Calculated properties

According to PBEsol, LaAg2Al3 [P6/mmm] has a density of states within about 0.4 eV of the Fermi level of 0.306 states/eV per atom.
At the BEEF-vdW level, tetragonal La4SnSb2 (lanthanum tin antimonide) [I-42d] shows a density of states within about 0.4 eV of the Fermi level of 0.953 states/eV per atom.
According to r2SCAN-L, orthorhombic Ir4Mg2CdSi (iridium magnesium cadmium silicide) [Fmm2] has a density of states within about 0.4 eV of the Fermi level of 0.386 states/eV per atom.
At the HSE06 level, Zn replacing Ga (Zn_Ga) (next to 6 Ga, 1 Pd and 7 Ru) in monoclinic Ru-Pd-Ga compound Ru5PdGa6 [C2/m] (substituted fraction x = 1/12) shows a density of states within about 0.4 eV of the Fermi level of 0.382 states/eV per atom.
According to HSE06, Ca6Zn5Ga [Cmmm] has a density of states within about 0.4 eV of the Fermi level of 0.496 states/eV per atom.
At the r2SCAN level, a neutral Ga-on-Au antisite (site 1 of 3) in Sr2Au4Ga3Al [P-4m2] (30-atom cell) shows a density of states within about 0.4 eV of the Fermi level of 0.405 states/eV per atom.
According to HISS, orthorhombic Sc-Ir-Pt compound Sc6Ir5Pt [Cmmm] has a density of states within about 0.4 eV of the Fermi level of 0.220 states/eV per atom.
At the EV93 level, rhombohedral Al8C3N4 [R-3m] shows a density of states within about 0.4 eV of the Fermi level of 0.091 states/eV per atom.
According to PBEsol, Mn substituting for Cu (site 1 of 3) in Co3AgCu3 [P63mc] (5.56% Mn) has a density of states within about 0.4 eV of the Fermi level of 0.719 states/eV per atom, a spin polarisation near the Fermi level of -50.66 % and a largest spin moment on one atom of 3.149 μB.
At the vdW-DF2 level, a neutral Al monovacancy (v_Al) in rhombohedral V2AlN (vanadium aluminum nitride) [R-3m] (periodic cell with 28 atoms) shows a density of states within about 0.4 eV of the Fermi level of 0.950 states/eV per atom.
According to r2SCAN-L, tetragonal HfAgGe2 (hafnium silver germanide) [P4/nmm] has a density of states within about 0.4 eV of the Fermi level of 0.389 states/eV per atom.
At the r2SCAN level, Sr3Zn2Sn4 [C2/m] shows a density of states within about 0.4 eV of the Fermi level of 0.234 states/eV per atom.
At the HSE06 level, monoclinic Sc-Ag-Ga compound Sc2AgGa2 [C2/m] shows a density of states within about 0.4 eV of the Fermi level of 0.445 states/eV per atom.
According to PBEsol+U+SOC, orthorhombic Ba-Eu-Cu-Ga compound BaEuCu2Ga4 [Amm2] has a density of states within about 0.4 eV of the Fermi level of 0.452 states/eV per atom, a largest spin moment on one atom of 6.716 μB and a largest orbital moment on one atom, in size of 0.030 μB.
According to r2SCAN, Au replacing Mn (Au_Mn) (3-fold site) in cubic Mn23C6 (manganese carbide) [Fm-3m] (substituted fraction x = 1/23) (remark: doubtful) has a density of states within about 0.4 eV of the Fermi level of 0.618 states/eV per atom, a spin polarisation near the Fermi level of 7.79 %, a net spin moment of the cell of 3.737 μB and a largest spin moment on one atom of 3.595 μB.
According to PBEsol, a neutral Hf antisite on the Al site (Hf_Al) (site 2 of 2) in orthorhombic Hf2ZrIrAu2Al3 [Amm2] (periodic cell with 36 atoms) has a density of states within about 0.4 eV of the Fermi level of 0.519 states/eV per atom.
At the SOGGA level, Pb substituting for Sn in PtNi5Sn2 [I4/mmm] (1 in 8) shows a density of states within about 0.4 eV of the Fermi level of 0.780 states/eV per atom.
According to r2SCAN, trigonal Ti9VSi6 (titanium vanadium silicide) [P312] has a density of states within about 0.4 eV of the Fermi level of 0.625 states/eV per atom.
According to TASK, a neutral S vacancy (next to 3 Sn) in NbSn2S4Se2 [C2/m] (27-atom cell) has a density of states within about 0.4 eV of the Fermi level of 0.220 states/eV per atom.
According to r2SCAN+SOC, a neutral Pd vacancy in ZrRhPdAu [Pmmm] (32-atom cell) (remark: doubtful: the average over energy may be far from the value at the Fermi level itself, and can even change the other way) has a density of states within about 0.4 eV of the Fermi level of 0.359 states/eV per atom.
According to PBEsol, vanadium replacing In in phi-AgIn2 (substituted fraction x = 1/16) has a density of states within about 0.4 eV of the Fermi level of 0.460 states/eV per atom, a spin polarisation near the Fermi level of 14.52 %, a net spin moment of the cell of 3.005 μB and a largest spin moment on one atom of 2.732 μB.
According to vdW-DF2, Co replacing Ir (Co_Ir) in monoclinic Ca3Ir2Ge4 (calcium iridium germanide) [C2/m] (substituted fraction x = 1/8) has a density of states within about 0.4 eV of the Fermi level of 0.454 states/eV per atom.
According to TPSS, a neutral Y antisite on the Al site (Y_Al) (5-fold site) in orthorhombic Y-Pd-Au-Al compound Y2PdAuAl4 [Amm2] (periodic cell with 32 atoms) has a density of states within about 0.4 eV of the Fermi level of 0.388 states/eV per atom.
At the r2SCAN level, Pt replacing Ni (Pt_Ni) (site 2 of 3) in orthorhombic Fe-Pd-Ni compound Fe2Pd3Ni3 [Pmmm] (substituted fraction x = 1/12) shows a density of states within about 0.4 eV of the Fermi level of 0.650 states/eV per atom, a spin polarisation near the Fermi level of -61.39 %, a net spin moment of the cell of 39.91 μB and a largest spin moment on one atom of 3.445 μB.
According to r2SCAN, trigonal Nb-W-Co compound NbWCo4 [P-3m1] has a density of states within about 0.4 eV of the Fermi level of 1.414 states/eV per atom.
According to r2SCAN+D3(BJ)-ATM, vanadium replacing Ti (next to 2 As and 10 Ti) in tetragonal Ti3As (titanium arsenide) [I-4] (substituted fraction x = 1/24) has a density of states within about 0.4 eV of the Fermi level of 0.783 states/eV per atom.
At the PBEsol level, Nb replacing Ti (Nb_Ti) in trigonal TiCo2NiSi5 (titanium cobalt nickel silicide) [P3m1] (substituted fraction x = 1/4) shows a density of states within about 0.4 eV of the Fermi level of 0.400 states/eV per atom.
According to r2SCAN+D4, Zn replacing In (Zn_In) (site 1 of 6) in trigonal In6N3PAs2 [P3m1] (substituted fraction x = 1/18) has a density of states within about 0.4 eV of the Fermi level of 0.137 states/eV per atom.
At the HSE06 level, a neutral interstitial C atom (C_i) in orthorhombic Ti3MoSi4 (titanium molybdenum silicide) [Pmmm] (periodic cell with 32 atoms) shows a density of states within about 0.4 eV of the Fermi level of 0.410 states/eV per atom.
At the HSE06 level, Ta replacing Nb (Ta_Nb) (site 2 of 3) in orthorhombic Nb-Ir compound Nb5Ir7 [Pmm2] (10% Ta-doped) shows a density of states within about 0.4 eV of the Fermi level of 0.633 states/eV per atom.
According to r2SCAN+SOC, rhombohedral Pd3Tl2Se2 (palladium thallium selenide) [R-3m] has a density of states within about 0.4 eV of the Fermi level of 0.506 states/eV per atom.
According to OFR2, rhombohedral Ca-La compound Ca3La2 [R-3m] has a density of states within about 0.4 eV of the Fermi level of 1.365 states/eV per atom.